Computed values

We ran LAK on r²SCAN geometries on a Zn atom (bonded to 4 O; 3.95 Å from the defect) at an O vacancy with one H 2.8 Å away (charge -1; as H on metal; the missing O was bonded to 3 Ga; the metals nearest to the vacant site are Ga at 1.5 Å, Ga at 1.6 Å, Ga at 2.5 Å, Zn at 3.3 Å and Zn at 3.7 Å) in gallium zinc oxide (amorphous, 1 Ga per 2 Zn) (remark: such values missed their lab check; a learned potential made the glass; metals trap two of the electrons, and in HSE06 such forms are almost never as stable as charge +1) and found that its quadrupole coupling C_Q of ⁶⁷Zn is 29.4 MHz.
We ran HSE06 on r²SCAN geometries on a Zn atom (bonded to 5 O; 3.91 Å from the defect) at an O vacancy holding one H (charge -1; as H on metal; the missing O was bonded to 2 Ga and 2 Zn; nearest metals Ga at 1.7 Å, Zn at 2.1 Å, Ga at 2.3 Å, Zn at 2.4 Å and Zn at 2.8 Å) in gallium zinc oxide (amorphous, 1 Ga per 1 Zn) (remark: such values missed their lab check; a learned potential made the glass; it may ionize in a larger cell; metals trap two of the electrons) and found that its quadrupole coupling C_Q of ⁶⁷Zn is 13.1 MHz.
We ran r²SCAN on a Zn atom (bonded to 4 O; 2.33 Å from the defect) at interstitial H (charge -1; as a hydroxyl; nearest metals In at 2.2 Å, Zn at 2.3 Å, Zn at 2.3 Å, Zn at 2.5 Å and Zn at 2.8 Å) in indium zinc oxide (amorphous, 1 In per 1 Zn) (remark: such values missed their lab check; a learned potential made the glass; it may ionize in a larger cell; metals trap two of the electrons, and in HSE06 such forms are almost never as stable as charge +1) and found that its quadrupole coupling C_Q of ⁶⁷Zn is 27.6 MHz and its field-gradient asymmetry η is 0.28.
When a Zn atom (with a share of the trapped electrons; neighbours O at 1.91, 1.97 and 2.25 Å; nearest metal Zn at 2.49 Å; 4.9 Å from the defect) at interstitial H (charge -1; as a hydroxyl; nearest metals Zn at 2.5 Å, Zn at 2.5 Å, Zn at 2.8 Å, Zn at 2.9 Å and Ga at 3.0 Å) in gallium zinc oxide (amorphous, 1 Ga per 5 Zn) is calculated with r²SCAN (remark: such values missed their lab check; a learned potential made the glass; metals trap two of the electrons, and in HSE06 such forms are almost never as stable as charge +1; includes a lasting rearrangement of the glass), the quadrupole coupling C_Q of ⁶⁷Zn is 31.8 MHz and the field-gradient asymmetry η is 0.25.
When a Zn atom (bonded to 3 O and 1 H; to 4 O without the defect; 1.84 Å from the defect) at an O vacancy holding two H (charge 0; as two H on metals; the missing O was bonded to 1 In, 1 Ga and 2 Zn; nearest metals Ga at 1.6 Å, Zn at 1.9 Å, In at 2.5 Å, Zn at 2.7 Å and Zn at 3.4 Å) in a-InGaZnO (In:Ga:Zn = 4:2:3) is calculated with LAK on r²SCAN geometries (remark: such values missed their lab check; a learned potential made the glass), the quadrupole coupling C_Q of ⁶⁷Zn is -23.8 MHz.
When a Zn atom (bonded to 4 O; 3.55 Å from the defect) at an O vacancy with one H 3.9 Å away (charge +1; as H on metal; the missing O was bonded to 3 Ga; the metals nearest to the vacant site are Ga at 1.8 Å, Ga at 2.1 Å, Ga at 2.4 Å, Ga at 2.9 Å and Ga at 3.2 Å) in amorphous Ga-Zn oxide (Ga:Zn = 5:1) is calculated with LAK on r²SCAN geometries (remark: such values missed their lab check; a learned potential made the glass), the quadrupole coupling C_Q of ⁶⁷Zn is -27.9 MHz.
When a Zn atom (bonded to 4 O; to 5 O without the defect; 2.31 Å from the defect) at an O vacancy (charge 0; the missing O was bonded to 2 Ga and 2 Zn; nearest metals Ga at 1.5 Å, Zn at 1.6 Å, Zn at 2.3 Å, Ga at 2.7 Å and Ga at 3.5 Å) in a-InGaZnO (In:Ga:Zn = 1:3:6) is calculated with LAK on r²SCAN geometries (remark: such values missed their lab check; a learned potential made the glass), the quadrupole coupling C_Q of ⁶⁷Zn is -20.7 MHz.
We ran r²SCAN on a Zn atom (neighbours O at 1.92, 1.95 and 1.98 Å; H at 1.76 Å; nearest metal Zn at 2.73 Å; 1.76 Å from the defect) at an O vacancy holding one H (charge +1; as H on metal; the missing O was bonded to 4 Zn; nearest metals Zn at 1.9 Å, Zn at 2.0 Å, Zn at 2.0 Å, Zn at 2.6 Å and In at 3.0 Å) in amorphous In-Zn oxide (In:Zn = 1:5) (remark: such values missed their lab check; a learned potential made the glass) and found that its quadrupole coupling C_Q of ⁶⁷Zn is 18.7 MHz and its field-gradient asymmetry η is 0.22.